At the r²SCAN+rVV10 level, the tetragonal polymorph of ZrO₂ (P42/nmc) with 9.38% of its cation sites taken by Ga and 9.38% by V (zero stress, one Zr₂₆Ga₃V₃O₆₄ special quasirandom structure (SQS)) (remark: the tetragonal cell is distorted, and is tetragonal only on average) shows an effective coordination number around O of 2.8 and an average bond length of O of 2.049 Å.

According to r²SCAN+rVV10, antipolar Pbca-ZrO₂ with 3.12% of the host cations replaced by barium and 6.25% by niobium (zero stress, one Zr₂₉Nb₂BaO₆₄ special quasirandom structure (SQS)) has an effective coordination number around O of 3.3 and an average bond length of O of 2.140 Å.